- bcc W(110)/SrIn₂P₂(0001) stack: r2SCAN+rVV10 with HSE06 band edges (remark: this method failed a lab check: a barrier's change between two metals on one substrate) electron Schottky barrier 0.970 eV, hole Schottky barrier 0.0321 eV
- SnO(001)/K₂O(110), lattice match 2: r2SCAN+rVV10 with HSE06 band edges valence band step from K₂O to SnO 0.196 eV, conduction band step from K₂O to SnO -2.78 eV
- TlCl(100)/Bi₂O₂Te(112): r2SCAN+rVV10 with HSE06 band edges valence band step from Bi₂O₂Te to TlCl -0.792 eV, conduction band step from Bi₂O₂Te to TlCl 1.27 eV
- Cd(0001) on ZnO(10−10) (wurtzite structure): r2SCAN+rVV10 with HSE06 band edges electron Schottky barrier 0.0837 eV
- Sc₂S₃(001) on top of Si(100), lattice match 2: r2SCAN+rVV10 W_sep 0.837 J m⁻², shortest nearest-neighbor distance across the interface 2.20 Å, interface dipole potential step ΔV -0.177 eV
- Hf3SiO8 in P-43m: r²SCAN bulk modulus K 253 GPa
- K₂S(110) on top of CuInSe₂(101): r2SCAN+rVV10 W_sep 0.638 J m⁻², shortest nearest-neighbor distance across the interface 2.50 Å, interface dipole potential step ΔV -2.38 eV
- Au(110) on top of Bi₂Se₃(0001): r2SCAN+rVV10 (remark: this method failed a lab check: work of separation) W_sep 0.806 J m⁻²
- Cmm2 V2MoO8(010) on Fd-3m Ge(110): r2SCAN+rVV10 W_sep 1.54 J m⁻², shortest nearest-neighbor distance across the interface 1.80 Å
- Ru(0001)/YF₃(010) interface: r2SCAN+rVV10 (remark: this method failed a lab check: a work of adhesion's change between two substrates) W_sep 0.460 J m⁻², work of adhesion Wad (at most 2γ_metal) 0.459 J m⁻², θc 149 degrees
- F-43m NbRuSb(110) on Fm-3m CaSe(100): r2SCAN+rVV10 with HSE06 band edges valence band step from CaSe to NbRuSb 1.53 eV, conduction band step from CaSe to NbRuSb -0.322 eV
- Al(110) on top of Nb₅Se₄(100): r2SCAN+rVV10 W_sep 0.947 J m⁻², shortest nearest-neighbor distance across the interface 2.65 Å, work function difference (Al minus Nb₅Se₄) 0.198 eV
- Ge(100)/BaSnO₃(110), lattice match 3: r2SCAN+rVV10 with HSE06 band edges valence band step from BaSnO₃ to Ge 3.13 eV, conduction band step from BaSnO₃ to Ge 1.22 eV
- Ba₂HfS₄(001)/GeAsSe(001): r2SCAN+rVV10 with HSE06 band edges valence band step from GeAsSe to Ba₂HfS₄ 0.618 eV, conduction band step from GeAsSe to Ba₂HfS₄ -0.0366 eV
- R-3m KTbS2(10-14) on P21/c La2SiO5(010): r2SCAN+rVV10 with HSE06 band edges (remark: 4f levels left out) valence band step from La₂SiO₅ to KTbS₂ 1.71 eV, conduction band step from La₂SiO₅ to KTbS₂ -1.39 eV
- Zn₀.₃₇₅Cd₀.₆₂₅S₀.₀₆₂₅Se₀.₉₃₇₅–AlAs₀.₅Sb₀.₅ heterointerface grown on ZnS₀.₃₁₂₅Te₀.₆₈₇₅(110): HSE06 + SOC (remark: this method failed a lab check: barrier for electrons) conduction band step from Zn₀.₃₇₅Cd₀.₆₂₅S₀.₀₆₂₅Se₀.₉₃₇₅ to AlAs₀.₅Sb₀.₅ 0.822 eV